Simulation summary

Task: estimate the r²SCAN+rVV10 result for the LiNbFeSn (110) surface (F-43m, no. 216) (d_slab = 8.6 Å).
Answer: work function 3.57 eV